Simulation summary

An In atom (bonded to 5 O at 2.05 to 2.28 Å) in a-InZnO (In:Zn = 2:1) (melt-quench model no. 5, without defects) was studied in HSE06 on r2SCAN geometries (remark: such values missed their lab check, which had only other elements; a learned potential made the glass), where its ¹¹⁵In quadrupolar coupling constant C_Q equals -270 MHz.
An In atom (with a share of the trapped electrons; neighbours O at 2.08, 2.12, 2.47 and 2.56 Å; nearest metal Zn at 2.54 Å; 1.86 Å from the defect) at an O vacancy holding one H (charge -1; as H on metal; the missing O was bonded to 1 In and 2 Zn; nearest metals Zn at 1.7 Å, In at 1.9 Å, Zn at 2.0 Å, Zn at 3.1 Å and Zn at 3.4 Å) in a-InZnO (In:Zn = 1:1) was studied in LAK on r2SCAN geometries (remark: such values missed their lab check, which had only other elements; a learned potential made the glass; it may ionize in a larger cell; metals trap two of the electrons, and in HSE06 such forms are almost never as stable as charge +1), where its ¹¹⁵In quadrupolar coupling constant C_Q equals -457 MHz and its η (EFG) equals 0.74.
An In atom (bonded to 5 O; to 6 O without the defect; 2.40 Å from the defect) at an O vacancy holding one H (charge -1; as H on metal; the missing O was bonded to 1 In, 1 Ga and 2 Zn; nearest metals Ga at 1.8 Å, Zn at 2.1 Å, In at 2.4 Å, Zn at 2.7 Å and Ga at 3.2 Å) in amorphous In-Ga-Zn-O (In:Ga:Zn = 3:2:1) was studied in DFT (r2SCAN) (remark: such values missed their lab check, which had only other elements; a learned potential made the glass; it may ionize in a larger cell; metals trap two of the electrons, and in HSE06 such forms are almost never as stable as charge +1), where its ¹¹⁵In quadrupolar coupling constant C_Q equals -204 MHz and its η (EFG) equals 0.66.
Within DFT (r2SCAN), an In atom (bonded to 5 O at 2.03 to 2.28 Å) in a-InGaO (In:Ga = 2:1) (melt-quench model no. 4, without defects) (remark: such values missed their lab check, which had only other elements; a learned potential made the glass) is found to have a ¹¹⁵In quadrupolar coupling constant C_Q of -203 MHz and a η (EFG) of 0.76.
An In atom (bonded to 5 O and 1 H; to 5 O without the defect; 2.27 Å from the defect) at interstitial H (charge -1; as H on metal; nearest metals In at 1.8 Å, In at 2.3 Å, In at 2.5 Å, In at 3.1 Å and In at 3.1 Å) in amorphous In-Zn oxide (In:Zn = 5:1) was studied in HSE06 on r2SCAN geometries (remark: such values missed their lab check, which had only other elements; a learned potential made the glass; usually not the lowest form at this charge; includes a lasting rearrangement of the glass; the sign means little, as η is near 1), where its ¹¹⁵In quadrupolar coupling constant C_Q equals 300 MHz.
Within DFT (r2SCAN), an In atom (bonded to 6 O; 3.31 Å from the defect) at interstitial H (charge -1; as H on metal; nearest metals Zn at 1.6 Å, In at 1.9 Å, In at 3.1 Å, In at 3.3 Å and Zn at 3.5 Å) in amorphous In-Ga-Zn-O (In:Ga:Zn = 2:1:3) (remark: such values missed their lab check, which had only other elements; a learned potential made the glass; usually not the lowest form at this charge) is found to have a ¹¹⁵In quadrupolar coupling constant C_Q of 222 MHz and a η (EFG) of 0.35.
An In atom (bonded to 5 O; 2.66 Å from the defect) at interstitial H (charge -1; as a hydroxyl; nearest metals In at 2.3 Å, In at 2.6 Å, In at 2.7 Å, In at 2.9 Å and In at 3.0 Å) in amorphous In2O3 was studied in LAK on r2SCAN geometries (remark: such values missed their lab check, which had only other elements; a learned potential made the glass; metals trap two of the electrons, and in HSE06 such forms are almost never as stable as charge +1; includes a lasting rearrangement of the glass), where its ¹¹⁵In quadrupolar coupling constant C_Q equals -259 MHz.